Cr₃Zn₂O₈ (P6₃mc, hexagonal); r²SCAN+U; m* of holes parallel to the (001) plane: 4.8 mₑ; hole eff. mass (c direction): 6.1 mₑ